Simulation summary

Compound, Symmetry, System, Functional, Remark, Result
monoclinic HfO₂, P2₁/c, "nitrogen substitutional on oxygen, charge 0, spin 1/2, on the O site with 3 Hf at a mean 2.08 Å, about C1 symmetry, nucleus: Hf with 6 O at 2.03 to 2.25 Å and 1 N at 2.18 Å, 2.18 Å from the atom with the most spin", DD-PBE0 on HSE06 geometries, this charge is never the stable one, net spin on the atom (in its Voronoi cell) -0.005 electrons
c-Si, -, "tellurium-vacancy complex, charge -1, spin 1/2, about Cs symmetry, nucleus: Si with 3 Si at 2.35 to 2.36 Å and 1 Te at 2.62 Å, 4.52 Å from the atom with the most spin, mean of 2 alike", DFT-HSE06, -, net spin on the atom (in its Voronoi cell) 0.022 electrons; net s spin on the atom (in its PAW sphere) 0.001 electrons; net p spin on the atom (in its PAW sphere) 0.010 electrons
4H-SiC, -, "iron substitutional on silicon, 4H polytype, charge -2, spin 2, on the hexagonal site of Si, about Cs symmetry, nucleus: C with 3 Si at 1.82 to 1.83 Å and 1 Fe at 2.04 Å, 2.04 Å from the atom with the most spin", r2SCAN on HSE06 geometries, sensitive to the k-mesh, net spin on the atom (in its Voronoi cell) 0.078 electrons
α-quartz SiO2, P3221, "Se on O's site, charge +1, spin 1/2, about C1 symmetry, nucleus: Si with 3 O at 1.58 to 1.59 Å and 1 Se at 2.28 Å, 2.28 Å from the atom with the most spin, mean of 2 alike", DD-PBE0 on HSE06 geometries, -, net spin on the atom (in its Voronoi cell) -0.001 electrons